Simulation summary

Crystal, Symmetry, Case, Functional, Remark, Result
Pb3SeTe2, No. 15, "(0 1 0) surface, 20.2 Å slab", HISS, -, ionization potential 5.04 eV
In3Al2N2P3, No. 44, "(1 0 0) surface, 3.8 Å slab", DFT (r2SCAN), -, calculated min. direct gap 1.181 eV
PtNb2Te6, No. 12, "molybdenum dopant on a niobium site, 1 out of 10", DFT (r2SCAN), doubtful: it includes the strain energy of another functional's geometry, substitutional energy 1.19 eV
Pb2SeS, No. 129, "silver dopant on a lead site (next to 1 S and 5 Se), 1 out of 16", DFT (r2SCAN), doubtful, substitutional energy 1.35 eV